DFT results

compound & system & method & remark & cluster binding energy per atom with respect to atoms in vacuum (> 0 if bound) [eV] \\
\hline
6-atom Nb cluster on the Mo(110) surface & most stable configuration found, no reaction with the surface & DFT-PBEsol & the same calculation in r2SCAN+rVV10 missed its lab check; the program warned about an electronic state & 7.51 \\